DFT (PBEsol) run on RuIr6Ga (P4/mmm), neutral interstitial B atom, 32 atoms/cell finished: near-Fermi-level density of states (DOS, window half-width ≈ 0.4 eV) = 0.672 states/eV per atom
DFT (PBEsol) run on YbMgGe(100) surface (Pnma), 10.8 Å thin film finished: work function φ = 2.4 eV
r2SCAN+SOC run on Y4Ga3Al (Pmm2), neutral Al-on-Y antisite (next to 2 Al and 5 Ga), 32-atom cell finished: near-Fermi-level density of states (DOS, window half-width ≈ 0.4 eV) = 0.661 states/eV per atom
HSE06 hybrid DFT run on BaVS2O8 (R-3) finished: theoretical widest band gap in the vicinity of the Fermi level = 4.693 eV, theoretical energy of the lowest unoccupied state relative to the highest occupied state = 4.693 eV, largest local spin magnetic moment μ_spin = 2.484 Bohr magnetons
r2SCAN+SOC run on BaGa4(100) surface (I4/mmm), 13.6 Å thin film finished: work function φ = 3.5 eV
HSE06 hybrid DFT run on yttrium orthoaluminate perovskite, substitutional H impurity at the O site (5-fold site), H doping level: 8.33% finished: theoretical widest band gap in the vicinity of the Fermi level = 4.611 eV, theoretical energy of the lowest unoccupied state relative to the highest occupied state = 1.376 eV, M_tot per cell = 1 Bohr magnetons, largest local spin magnetic moment μ_spin = 0.109 Bohr magnetons
r2SCAN meta-GGA run on Pd7Sn (Fm-3m), substitutional Sb impurity at the Sn site, 1 out of 4 finished: substitution energy E_sub = 0.2 eV
r2SCAN meta-GGA run on IrNi6Cu (P4/mmm) finished: near-Fermi-level density of states (DOS, window half-width ≈ 0.4 eV) = 1.030 states/eV per atom, spin polarisation of the electronic states near the Fermi level = -47.91 %, largest local spin magnetic moment μ_spin = 0.874 Bohr magnetons
vdW-DF2 run on fluorite-type neptunium dihydride (remark: not the ground state) finished: near-Fermi-level density of states (DOS, window half-width ≈ 0.4 eV) = 1.216 states/eV per atom, spin polarisation of the electronic states near the Fermi level = 69.17 %, largest local spin magnetic moment μ_spin = 3.805 Bohr magnetons
vdW-DF-cx run on IrSbTe(001) surface (P2_13), 6.4 Å thin film finished: ionization potential (IP) = 4.9 eV
PET-OMAD-S (machine-learned potential) run on CaPtCuGa2 (I-4m2), neutral Cu-on-Ga antisite, 25-atom cell, from the pure elements finished: formation enthalpy = 0.9 eV
rVV10 run on Ti4AuZn (P4/mmm), substitutional W impurity at the Ti site (next to 8 Ti and 4 Zn), 1 out of 16 finished: near-Fermi-level density of states (DOS, window half-width ≈ 0.4 eV) = 0.884 states/eV per atom
r2SCAN+rVV10 run on BaMg2AuSi(100) surface (I4mm), 9.1 Å thin film finished: theoretical band gap E_g = 0.0 eV
r2SCAN meta-GGA run on Sc2GaAlN4 (I-4), neutral Al vacancy, 32 atoms/cell finished: mean radial shift ⟨Δr⟩ of the defect's first neighbours (negative if inward) = 0.477 Å, largest host-atom relaxation distance = 0.484 Å
DFT (PBEsol) run on Ru3FeGa2 (P4/mmm), substitutional Os impurity at the Fe site, 1 out of 4 finished: near-Fermi-level density of states (DOS, window half-width ≈ 0.4 eV) = 0.789 states/eV per atom, spin polarisation of the electronic states near the Fermi level = 1.53 %, M_tot per cell = 1.342 Bohr magnetons, largest local spin magnetic moment μ_spin = 2.572 Bohr magnetons
SOGGA run on Ti6CSb2 (Fm-3m) finished: near-Fermi-level density of states (DOS, window half-width ≈ 0.2 eV) = 1.012 states/eV per atom
HSE06 hybrid DFT run on BaMnF6 (R-3m) (remark: doubtful) finished: directionally averaged hole effective mass (harmonic mean) = 3.047 m_e
DFT (PBEsol) run on CaCuBi(10-10) surface (P6_3mc), 8.0 Å thin film finished: mean nearest-neighbor separation = 2.722 Å, distance between the top and bottom atomic planes of the slab = 6.827 Å, shortest nearest-neighbor distance = 2.576 Å
HSEsol run on CaAuGa(001) surface (C2/m), 10.7 Å thin film finished: near-Fermi-level density of states (DOS, window half-width ≈ 0.2 eV) = 0.320 states/eV per atom
DFT (PBEsol) run on LaCrAs2(11-20) surface (R-3m), 8.0 Å thin film finished: near-Fermi-level density of states (DOS, window half-width ≈ 0.2 eV) = 0.489 states/eV per atom, spin polarisation of the electronic states near the Fermi level = 22.53 %, largest local spin magnetic moment μ_spin = 2.885 Bohr magnetons
DFT (PBEsol) run on lutetium titanate (C2/m), substitutional Hf impurity at the Lu site, 1 out of 6 finished: theoretical widest band gap in the vicinity of the Fermi level = 3.511 eV, theoretical energy of the lowest unoccupied state relative to the highest occupied state = 0.023 eV
DFT (PBEsol) run on FeCo2Pt5Ni2 (P2/m), (110) surface, 9.2 Å film finished: theoretical band gap E_g = 0.0 eV
SOGGA run on molybdenum diphosphide (Cmc2_1), substitutional Li impurity at the Mo site, 1 out of 12 finished: near-Fermi-level density of states (DOS, window half-width ≈ 0.4 eV) = 0.200 states/eV per atom
r2SCAN+D3(BJ) run on Mg6RhAg2 (P-3m1), neutral Ag-on-Mg antisite (next to 4 Ag, 7 Mg and 3 Rh), 36 atoms/cell finished: near-Fermi-level density of states (DOS, window half-width ≈ 0.4 eV) = 0.348 states/eV per atom